compound	space group	theory	formation energy referenced to the Pmm2 phases of Pb2SeTe and Sn2SeTe [meV atom⁻¹]
SnPbSeTe	C2, no. 5	r2SCAN+rVV10+SOC	-2.155